Computed values

Sr₂BiNiO₆ in I4/m, #87 / r²SCAN+U / hole mass (in the ab plane): 1.6 m_e / hole mass (along c): 0.41 m_e
Sr₆CdHf(BO₃)₆ in R-3, #148 / r2SCAN / hole mass (in the ab plane): 6.7 m_e / hole mass (along c): 5.8 m_e
gamma-MnO(OH) in P2₁/c, #14 / r²SCAN+U / hole mass (at 33° from the normal to the bc plane): 3.0 m_e / hole mass (along b): 3.5 m_e
HoSeF in Pnma, #62 / r2SCAN / hole mass (along b): 0.38 m_e / hole mass (along a): 1.2 m_e / hole mass (along c): 3.2 m_e
Cr₂MoO₈ in Cmm2, #35 / r²SCAN+U+rVV10 / hole mass (along a): 4.4 m_e / hole mass (along c): 26 m_e
Cu₂PtBr₅ in P1, #1 / r²SCAN+rVV10 / hole mass (at 16° from a): 0.98 m_e / hole mass (at 23° from b): 8.0 m_e / hole mass (at 21° from the normal to the ab plane): 13 m_e
Li₃Sc₂USe₆ in C2/m, #12 / r2SCAN / hole mass (at 2° from a): 7.4 m_e / hole mass (along b): 7.9 m_e
CdNiSnO4 in Imma / r²SCAN+U / hole mass (along a): 0.80 m_e / hole mass (along b): 17 m_e
Li₂HP₃O₉ in P1, #1 / r2SCAN / hole mass (at 8° from the normal to the ab plane): 13 m_e / hole mass (at 21° from [110]): 30 m_e
SrPaMoO₆ in P-31c, #163 / r2SCAN / hole mass (in the ab plane): 11 m_e / hole mass (along c): 43 m_e
InAt in Cmcm / r²SCAN+rVV10 / hole mass (along c): 0.11 m_e / hole mass (along a): 0.41 m_e / hole mass (along b): 0.67 m_e
Ta₂VO₆ in C2/m, #12 / r²SCAN+U / hole mass (along b): 8.0 m_e
Tl₂FeVF₆ in I4/mmm, #139 / r²SCAN+U / hole mass (in the ab plane): 44 m_e
C₁₉H₁₉FeN in P2₁, #4 / r²SCAN+rVV10 / hole mass (along b): 25 m_e
CeYO₂S in P3m1, #156 / r2SCAN / hole mass (in the ab plane): 17 m_e
CdGaBr₅ in C2/c, #15 / r²SCAN+rVV10 / hole mass (at 15° from c): 2.4 m_e / hole mass (at 15° from the normal to the bc plane): 5.0 m_e / hole mass (along b): 5.7 m_e